Crystal & Symmetry & Case & Functional & Remark & Result \\
\hline
Sc2SiS & Cmcm & (010) surface & r²SCAN & - & γ$_{surf}$ 0.6 J m⁻² \\
La$_2$MgAl$_7$ & P$\bar{4}$m2 & - & r2SCAN+rVV10 & - & net magnetic moment μ 0.0 Bohr magnetons per atom \\
ZrTi$_4$Be$_5$ & P4/mmm & - & r²SCAN & - & shear modulus 80 GPa; Young's modulus 197 GPa \\
LaCu$_5$Sn & P6$_3$/mmc & slab: large & RPBE & −1.41 eV on another face & DFT-RPBE adsorption energy E$_{ads}$ of O -1.72 eV \\
CdInSbTe & R3m & - & r2SCAN+rVV10 & - & formation energy per atom -0.3 eV/atom \\
AgCuCdSnSe$_4$(101) surface & I$\bar{4}$ & - & r²SCAN & - & γ$_{surf}$ 0.3 J m⁻² \\
full-Heusler Fe$_2$NbGa(110) surface & - & - & r²SCAN & - & r2SCAN-calculated energy of nondissociative adsorption of CH$_4$ -0.12 eV \\
K$_2$O$_8$RbScV$_2$(0001) surface & #164 & - & band alignment in G0W0 (on r2SCAN's bands) & - & G₀W₀ ionization energy (IE) of the lowest-energy facet 7.36 eV; EA (G0W0, most stable surface) 1.70 eV \\
HgSb$_2$O$_6$ & P$\bar{3}$1m & - & r²SCAN & - & formation energy per atom -1.3 eV/atom \\
ScSbO$_4$ & P2/c & - & the study of doping limits (r2SCAN, against HSE06's band edges) & - & VBM-referenced Fermi energy at the hole-doping limit 1.99 eV; n-type dopability limit below the conduction-band minimum (CBM) 0.87 eV \\
Be$_{15}$GaSn$_{16}$P$_{32}$(101) surface & P$\bar{4}$ & - & r²SCAN & - & γ$_{surf}$ 0.9 J m⁻² \\
Ag$_2$BeSnTe$_4$ & I$\bar{4}$2m & - & HSE06+D3 & - & formation energy per atom -0.2 eV/atom \\
Sr$_{12}$Lu$_{23}$SbO$_{48}$ & Cm & - & r²SCAN & - & net magnetic moment μ 0.0 Bohr magnetons per atom \\
alpha-cristobalite GeO$_2$ & - & - & a fit to the RPA's screening (on r2SCAN's bands) & - & reciprocal screening length 1.32 Å⁻¹ \\
HfRu3B & Pm-3m & (110) surface & r²SCAN & - & work function 4.4 eV \\
DySe$_2$(110) surface & P4/nmm & - & r2SCAN+rVV10 & - & work function 4.4 eV \\